DFT results

formula & symmetry & case & method & result \\
\hline
TiTaMn & I4mm & - & PET-OMat-S (machine-learned potential) & formation energy -0.20 eV/atom \\
iridium oxide & P4$_{2}$/mnm & P dopant on an Ir site (PIr), substituted fraction x = 1/8 & DFT (r2SCAN) & lattice constant a 4.460 Å; lattice constant c 3.090 Å; mean distance from the doped site to its 6 nearest neighbours 1.763 Å; change in volume per atom -3.436 % \\
ZrPdSn & Pnma & (010) surface, 4.5 Å film & rev-vdW-DF2 & work function 4.57 eV \\
ScCo$_{4}$Sb$_{2}$(100) surface & P4$_{2}$/mnm & d$_{slab}$ = 3.6 Å & BEEF-vdW & net magnetic moment 0.96 μB/atom \\